Calculated properties

Within PET-OMat-S (machine-learned potential), L21 MnNi<sub>2</sub>Al is found to have a lowest optical phonon frequency at Γ (imaginary shown as negative) of 165.2 1/cm. Within WC, Sr<sub>2</sub>Sn (Fm-3m) is found to have a lowest optical phonon frequency at Γ (imaginary shown as negative) of 107.1 1/cm.